First-principles data

| formula | symmetry | theory | density of states within about 0.2 eV of the Fermi energy [states/eV per atom] |
|---|---|---|---|
| Ag2CaGeSi | I4mm | r2SCAN-L | 0.281 |